DFT results

Compound & Space group & Case & Functional & Remark & Energy of substitution [eV] \\
\hline
cubic barium stannate & No. 221 & Hf$_\text{Sn}$, sublattice concentration 1/8 & r2SCAN & doubtful & -6.22 \\
intermetallic YHfZn$_2$ & No. 123 & Hg$_\text{Zn}$, sublattice concentration 1/16 & MACE-MPA-0 (machine-learned potential) & - & 0.18 \\
intermetallic La$_3$YPt$_8$ & No. 8 & Ni$_\text{Pt}$ (site 1 of 4), sublattice concentration 1/24 & r²SCAN+rVV10 & - & 0.93 \\
La2TiRh4Si3 & C222 & Zn substituting for Si (4-fold site), 1 in 9 & SOGGA & doubtful: it includes the strain energy of another functional's geometry & 1.59 \\
Sc$_2$C (discandium carbide) & No. 164 & Nb$_\text{Sc}$, sublattice concentration 1/18 & r²SCAN-L & doubtful: it includes the strain energy of another functional's geometry & 0.32 \\
La2IrGe3 & P6/mmm & Pd substituting for Ir, 1 in 4 & r²SCAN+D3(BJ)+SOC & - & -0.41 \\
MoAl5 & P6322 & W substituting for Al (site 3 of 3), 1 in 30 & GAM & - & 1.43 \\
Rb2MnF5 & P4/mmm & Ge substituting for Mn, 1 in 4 & r2SCAN & - & 1.57 \\
Cr$_{23}$C$_6$ (chromium carbide) & No. 225 & Al$_\text{Cr}$ (4-fold site), sublattice concentration 1/23 & r2SCAN & - & -0.25 \\
Cd$_4$Mg$_3$S$_6$Se & No. 8 & Au$_\text{Cd}$ (site 1 of 4), sublattice concentration 1/8 & SevenNet-0 (machine-learned potential) & - & 1.43 \\
Sn$_4$TiS$_2$Se$_8$ & No. 156 & As$_\text{S}$ (site 2 of 2), sublattice concentration 1/6 & r2SCAN & doubtful: it includes the strain energy of another functional's geometry & 1.88 \\
intermetallic Ti$_3$Ir$_2$NiAl$_3$ & No. 189 & Ga$_\text{Al}$, sublattice concentration 1/9 & PET-MAD-S 1.6 (machine-learned potential) & - & 0.13 \\
intermetallic Sr$_2$Zn$_3$InAl$_4$ & No. 21 & Li$_\text{Zn}$ (4-fold site), sublattice concentration 1/9 & PBEsol & - & -0.09 \\
ZrSe$_3$ (zirconium triselenide) & No. 11 & Ir$_\text{Se}$ (site 3 of 3), sublattice concentration 1/24 & r²SCAN-L & doubtful: it includes the strain energy of another functional's geometry & 3.62 \\
BaCuAs (barium copper arsenide) & No. 109 & S$_\text{As}$, sublattice concentration 1/10 & optB88-vdW & - & -0.85 \\
Ba$_3$Zr$_2$PbO$_9$ (barium zirconium lead oxide) & No. 164 & Sc$_\text{Zr}$, sublattice concentration 1/6 & HSE06 & doubtful: it includes the strain energy of another functional's geometry & 3.51 \\
WSSe & No. 187 & I$_\text{S}$, sublattice concentration 1/8 & r²SCAN+D3(BJ) & - & 2.51 \\
SrPdAgGe$_2$ (strontium palladium silver germanide) & No. 119 & Co$_\text{Pd}$, sublattice concentration 1/5 & r2SCAN & - & 1.26 \\
V$_5$Se$_4$ (vanadium selenide) & No. 87 & Si$_\text{V}$ (12-fold site), sublattice concentration 1/15 & r2SCAN & - & 0.80 \\
MgCd2STe2 & P3m1 & V substituting for Cd (next to 3 S and 1 Te), 1 in 8 & PBEsol & - & 1.25 \\
LiBC (lithium borocarbide) & No. 194 & Cd$_\text{B}$, sublattice concentration 1/18 & rSCAN & doubtful: it includes the strain energy of another functional's geometry & 8.75 \\
Al$_3$In$_5$P$_3$As$_5$ & No. 6 & Sb$_\text{As}$ (site 5 of 5), sublattice concentration 1/10 & LDA & doubtful: it includes the strain energy of another functional's geometry & 0.60 \\
L10 PtCo & No. 123 & Be$_\text{Co}$, sublattice concentration 1/16 & r2SCAN & doubtful: it includes the strain energy of another functional's geometry & -0.57 \\
InGaZnO$_4$ (IGZO) & No. 160 & Sc$_\text{Zn}$, sublattice concentration 1/4 & HSE06 & doubtful: it includes the strain energy of another functional's geometry & -3.58 \\